At the HSE06+D3(BJ) level, ZnIn₂GeO₆ [No. 164] shows a calculated band gap of 0.5 eV.